Simulation summary

formula, symmetry, theory, electron mass (in the ab plane) [m_e], electron mass (along c) [m_e]
Cs2CdCrCl6, I4/mmm, r2SCAN+U+rVV10, 0.83, 0.52